Computed values

amorphous SiO2 film surface with an areal OH density of 4.1/nm², reaction PhCOOH → C7H5O2* + H* (by O-H scission, opening one of the surface's Si-O bonds; PhCOOH = benzoic acid), 1.45 nm² supercell by optB88-vdW//r2SCAN+rVV10 (remark: not checked against measurements; one patch of a glass that a learned potential made; the slab has a lower form) => ΔE_rxn (separated reactants → adsorbed products) -0.74 eV
reaction MoF* + H* → Mo* + HF* on Mo/Si-terminated tetragonal MoSi2(110) by rev-vdW-DF2 (remark: this method puts whole depositions too far uphill) => ΔE of reaction with adsorbates at infinite separation 1.73 eV
H/4H-SiC(0001) at a coverage of one H on every surface Si site, etch step (*C)3SiH + O(g) → (*C)3Si• + OH(g) (O• taking H), 0.98 nm² surface cell by RPBE//r2SCAN+rVV10 (remark: not checked against measurements; on the hexagonally stacked one of this polytype's two terraces; other bonds change too) => reaction energy from separated reactants to separated products -0.87 eV, reaction energy ΔE_r (free reactants to adsorbed products, desorption excluded) -2.34 eV, energy required to desorb the volatile reaction product 1.47 eV
clean W(110), reaction HfCp2Me2 → C12H15Hf* + H* (by C-H scission; HfCp2Me2 = bis(cyclopentadienyl)dimethylhafnium), 1.13 nm² supercell by RPBE//r2SCAN+rVV10 (remark: not checked against measurements; other bonds change too) => reaction energy from the separated reactants to the adsorbed products, with the surface annealed -1.42 eV
clean Ru(0001), reaction nPrCOOH → C4H7O2* + H* (by O-H scission; nPrCOOH = butanoic acid), 1.01 nm² supercell by RPBE//r2SCAN+rVV10 (remark: not checked against measurements) => reaction energy from the separated reactants to the adsorbed products, with the surface annealed -0.83 eV
(0001) surface of fluorinated α-Al2O3, 15.3 F atoms/nm², ligand transfer F* + BCl3 → Cl* + BFCl2, which hands Cl to a top Al atom (originally bonded to 3 O and 3 F; already with 2 Cl in place of as many F), 1.37 nm² surface cell by rev-vdW-DF2//r2SCAN+rVV10 (remark: not checked against measurements; a surface atom is also pulled from its site; the product has a lower form) => reaction energy from the separated reactants to the separated products 0.91 eV, energy of the desorbed gaseous product relative to its adsorbed state 0.10 eV
a-Si3N4 surface bearing 4.3 NH2 groups and 4.3 NH groups per nm², reaction N-H* + HfCl4 → N-HfCl3* + HCl at a full inhibitor layer of benzotriazole (bound by benzotriazole + NH2* → C6H4N3* + NH3; 3.4 per nm²), 1.16 nm² supercell by rev-vdW-DF2//r2SCAN+rVV10 (remark: not checked against measurements; its edge-sharing tetrahedra may be unusually reactive; one patch of a glass that a learned potential made; the slab has a lower form) => reaction energy from the separated reactants to the separated products 0.63 eV
amorphous HfO2 film surface with an areal OH density of 6.7/nm², reaction O-H* + MoO2Cl2 → O-MoO2Cl* + HCl at a full inhibitor layer of acetylacetone (enol) (bound by Hacac + OH* → C5H7O2* + H2O; 3.3 per nm²), less one molecule per cell,, 1.19 nm² supercell by ωB97M-V//r2SCAN+rVV10 (remark: not checked against measurements; one patch of a glass that a learned potential made) => reaction energy from the separated reactants to the separated products -0.40 eV
Rh(111) + 4.0 F nm⁻² (terrace), etch step *RhF2 + *F → RhF3(g) (the Rh is an adatom, and takes F from the terrace), 0.99 nm² surface cell by RPBE//r2SCAN+rVV10 (remark: not checked against measurements; its electronic state is in doubt; r2SCAN+rVV10's magnetism here may be an artefact) => ΔE_rxn before desorption of the products 0.39 eV, E_rxn to the adsorbed product (lowest-energy configuration found) -0.11 eV
N2H4* → NH2NH* + H* on ethylbenzene-precovered Mo(110) (1.7 molecules/nm²), 1.75 nm² cell, PhEt: ethylbenzene by optB88-vdW//rev-vdW-DF2 (remark: not checked against measurements; the search may have missed a lower arrangement of the layer) => ΔE of reaction with adsorbates at infinite separation -1.42 eV
reaction AlH(Me-amd)* → AlH* + Me-amd* on Al-terminated θ-CuAl2(001), Me-amd: N,N'-dimethylacetamidinate by rev-vdW-DF2 (remark: this method puts whole depositions too far uphill) => ΔE of reaction with adsorbates at infinite separation 0.01 eV
clean Si0.5Ge0.5(100)-p(2×2) with buckled dimers, reaction PH2(tBu) → PH(tBu)* + H* (PH2(tBu) = (tert-butyl)phosphine), 1.22 nm² supercell by optB88-vdW//r2SCAN+rVV10 (remark: not checked against measurements; one random arrangement of the alloy) => ΔE_rxn (separated reactants → adsorbed products) -1.74 eV
step in which adsorbed C2H2 and adsorbed O react to give adsorbed CHC and adsorbed OH on Cu(111) by rev-vdW-DF2 (remark: not checked against measurements) => ΔE of reaction with adsorbates at infinite separation 0.07 eV
clean GaAs(001)-β2(2×4), strained by −3.0% in its plane, reaction 2 As (top layer) → As2(g) + a dimer vacancy (desorption of a group V dimer) at the two atoms of one dimer (bare As and bare As), one of the top dimers, in-plane cell area 2.40 nm² by RPBE//r2SCAN+rVV10 (remark: not checked against measurements; for the first to leave a perfect terrace) => E_rxn to fully separated products 2.38 eV
surface reaction TiBr3(a) → TiBr2(a) + Br(a) on the Si termination of TiSi(210) (unit cell axes b < c < a) by r2SCAN+rVV10//rev-vdW-DF2 (remark: this method puts whole depositions too far uphill) => ΔE of reaction with adsorbates at infinite separation 0.52 eV
the reaction Ti(CH3CH(CH3)O)(NH2)* → Ti(CH3CH(CH3)O)* + NH2* on N/Ti-terminated TiN(100) by RPBE//rev-vdW-DF2 (remark: this method puts whole depositions too far uphill) => ΔE of reaction with adsorbates at infinite separation 1.83 eV
the reaction NH2N* → NH2* + N* on Ni(111) by optB88-vdW//rev-vdW-DF2 (remark: not checked against measurements) => ΔE of reaction with adsorbates at infinite separation -0.85 eV
amorphous Ta2O5 film surface with an areal OH density of 4.7/nm², reaction Mo(PhEt)2 → Mo(PhEt)* + PhEt (Mo(PhEt)2 = bis(ethylbenzene)molybdenum), 1.27 nm² supercell by r2SCAN+rVV10 (remark: not checked against measurements; one patch of a glass that a learned potential made; the slab has a lower form) => reaction energy from the separated reactants to the separated products 0.17 eV
H-terminated GaN(0001) apart from the reaction site, reaction Al(CH3)3(g) + NH2* → NH(Al(CH3)2)* + CH4(g) (exchange with a surface group; the two bonds swap partners) at a surface Ga atom, H adatoms at 0.75 per surface atom, one of them on an adjacent Ga, 1.05 nm² cell by HSE06-D3(BJ)//r2SCAN+rVV10 (remark: not checked against measurements; other bonds change too; the surface rearranged as it relaxed) => reaction energy from separated reactants to separated products -1.98 eV, E(adsorbed products) − E(separated reactants), before desorption -2.12 eV, energy needed to release the adsorbed product into the gas phase 0.14 eV
elementary step CH3NCH2* + * → CH3NCH* + H* on TaSi2(10-12) with Si termination by optB88-vdW//rev-vdW-DF2 (remark: not checked against measurements) => ΔE of reaction with adsorbates at infinite separation 0.11 eV
CHCHCH(a) → C2H2(a) + CH(a), CoAl(110), Al/Co termination by RPBE//rev-vdW-DF2 (remark: not checked against measurements) => ΔE of reaction with adsorbates at infinite separation -0.90 eV
CH3CHCHC_ads → CH2CHCHC_ads + H_ads on silicon-terminated tetragonal WSi2(112) by RPBE//rev-vdW-DF2 (remark: not checked against measurements; the surface itself rearranges) => ΔE of reaction with adsorbates at infinite separation -0.23 eV
the reaction SiFN(CH3)2* → N(CH3)2* + SiF* on Si-terminated MnP-type RhSi(011) (axes b < a < c) by RPBE//rev-vdW-DF2 (remark: not checked against measurements) => ΔE of reaction with adsorbates at infinite separation 0.28 eV
elementary step *NbI → *Nb + *I on the Si-terminated (10-12) surface of NbSi2 by optB88-vdW//rev-vdW-DF2 (remark: this method puts whole depositions too far uphill; the surface itself rearranges) => ΔE of reaction with adsorbates at infinite separation 0.68 eV
reaction SiHCH2CHCH2* → CH2CHCH2* + SiH* on Si-terminated IrSi(011) (axes b < a < c) by optB88-vdW//rev-vdW-DF2 (remark: not checked against measurements) => ΔE of reaction with adsorbates at infinite separation 0.10 eV
dissociation step *CCHCCHCO → *CHCCHC + *CO on the (0001) facet of Co by RPBE//rev-vdW-DF2 (remark: not checked against measurements) => ΔE of reaction with adsorbates at infinite separation -0.76 eV
hydroxylated monoclinic ZrO2(-111), with 4.5 bridging OH per nm², reaction O-H* + O-Hf(NEtMe)3* → (O)2Hf(NEtMe)2* + HNEtMe (later ligand exchange; following O-H* + Hf(NEtMe)4 → O-Hf(NEtMe)3* + HNEtMe; the grafted Hf is bonded to two O of the surface), 1.33 nm² cell by ωB97M-V//r2SCAN+rVV10 (remark: not checked against measurements) => energy change of reaction to the separated products at the most favorable site identified 1.06 eV, energy of reaction to the adsorbed products (desorption not included) 1.00 eV
amorphous WO3 with 4.1 OH per nm² (a model of tungsten's native oxide), reaction O-H* + HfCp2Cl2 → O-Hf(C5H5)2Cl* + HCl (HfCp2Cl2 = dichlorobis(cyclopentadienyl)hafnium), 1.46 nm² cell by optB88-vdW//r2SCAN+rVV10 (remark: not checked against measurements; a structure isn't fully relaxed; one patch of a glass that a learned potential made) => ΔE_rxn (separated reactants → adsorbed products) -1.02 eV, reaction energy from the separated reactants to the separated products -0.46 eV, energy cost of desorbing the volatile by-product 0.56 eV
the reaction cyclo[CH2CH2CH2CH2CH]* → cyclo[CH2CH2CH2CHCH]* + H* on Co/Si-terminated CoSi(100) by optB88-vdW//rev-vdW-DF2 (remark: not checked against measurements) => ΔE of reaction with adsorbates at infinite separation 0.03 eV
TiCl4(ads) + AlH3(ads) → AlH3Cl(ads) + TiCl3(ads) on Al-terminated γ-TiAl(110) by optB88-vdW//rev-vdW-DF2 (remark: this method puts whole depositions too far uphill; a bond is so stretched that an adsorbate may be little more than its pieces) => ΔE of reaction with adsorbates at infinite separation -0.14 eV
NiSi(111) surface reaction SiHN(C(CH3)(NCH(CH3)2))(CH(CH3)2) → SiN(C(CH3)(NCH(CH3)2))(CH(CH3)2) + H (Ni/Si termination, all species adsorbed) by optB88-vdW//rev-vdW-DF2 (remark: not checked against measurements; the surface itself rearranges) => ΔE of reaction with adsorbates at infinite separation -0.74 eV
wurtzite CoO(0001) with 5.7 bridging OH per nm² (a model of cobalt's native oxide), reaction Ru(tmm)(CO)3 → C7H5O3Ru* + H* (by C-H scission, and then H2O leaves to the gas; Ru(tmm)(CO)3 = tricarbonyl(trimethylenemethane)ruthenium) at a full inhibitor layer of acetylacetone (enol) (bound by Hacac + OH* → C5H7O2* + H2O; 2.8 per nm²), less one molecule per cell,, 1.40 nm² cell by optB88-vdW//r2SCAN+rVV10 (remark: not checked against measurements; other bonds change too; this method nearly closes the oxide's gap) => ΔE_rxn (separated reactants → adsorbed products) -0.23 eV, reaction energy from the separated reactants to the separated products 0.51 eV